| Compound | Symmetry | System | Functional | Result |
|---|---|---|---|---|
| Ag<sub>4</sub>CdGe<sub>2</sub>S<sub>7</sub> | Cc, monoclinic | - | DD-r2SCANH | computed largest spacing between adjacent energy levels near the Fermi level 2.129 eV; computed E<sub>gap</sub> (HOMO-LUMO) 2.129 eV |
| CoCu<sub>2</sub>Al<sub>2</sub> | I4mm, tetragonal | (1 1 0) face, 4.2-Å-thick slab | DFT-PBEsol | density of states within about 0.2 eV of the Fermi energy 0.634 states/eV per atom; spin polarisation of the electronic states near the Fermi level -34.24 %; maximum local spin moment 1.077 Bohr magnetons |